{"formula": "Ag2MgTiSe4", "sg": "#82", "xc": "r²SCAN with spin–orbit coupling", "remark": "The undoped crystal's own electrons and holes change the coefficient by 10 μV/K or more up to 10¹⁸ per cm³ at 900 K, and the second set's often at heavier doping and lower temperature too. Those values hang on the gap, and on giving electrons and holes the same relaxation time. r2SCAN usually makes a gap too narrow. HSE06 gives these bands a gap of 2.02 eV", "intrinsic a-axis conductivity per unit relaxation time (σa/τ) at T = 600 K [×10¹⁸ per Ω m s]": 3.3e-05, "intrinsic a-axis conductivity per unit relaxation time (σa/τ) at T = 900 K [×10¹⁸ per Ω m s]": 0.0044, "ratio of c-axis electrical conductivity to relaxation time at 600 K without doping [×10¹⁸ per Ω m s]": 1.6e-05, "ratio of c-axis electrical conductivity to relaxation time at 900 K without doping [×10¹⁸ per Ω m s]": 0.0019}